amorphous SiO2 with a free OH density of 1.4 nm⁻², etch step (*O)3Si(OH) + HF(g) + HF(g) → (*O)3SiF + HF(g) + H2O(g) (HF replacing OH, with a second HF as the proton's relay), four-coordinate Si site, Si-O = 1.62/1.63/1.65/1.66 Å in the initial state, 1.62 Å bond dissociates, 1.45 nm² periodic cell by transition-state theory on HSE06-D3(BJ)//r²SCAN+rVV10 (remark: r2SCAN+rVV10 missed its lab check on barriers; a higher saddle may lie on the way; one patch of a glass that a learned potential made; one site of one small amorphous model; the surface is metastable, as it has a lower form) => log10 of the forward rate constant (s⁻¹) at 25 °C, starting from the adsorbed reactant -5.2, log10 of the forward rate constant (s⁻¹) at 250 °C, starting from the adsorbed reactant 3.0, log10 of the forward rate constant (s⁻¹) at 600 °C, starting from the adsorbed reactant 7.4
amorphous InGaZnO4, In atom (with a share of the trapped electrons; neighbours O at 2.09, 2.11, 2.18 and 2.39 Å; nearest metal In at 2.68 Å; 4.05 Å from the defect) at interstitial H (charge -1; as a hydroxyl; nearest metals Ga at 2.5 Å, Zn at 2.7 Å, In at 3.0 Å, In at 3.2 Å and Zn at 3.6 Å) by HSE06 on r²SCAN geometries (remark: such values missed their lab check, which had only other elements; a learned potential made the glass; metals trap two of the electrons, and in HSE06 such forms are almost never as stable as charge +1; includes a lasting rearrangement of the glass) => indium-115 quadrupolar coupling C_Q -315 MHz, EFG tensor asymmetry 0.76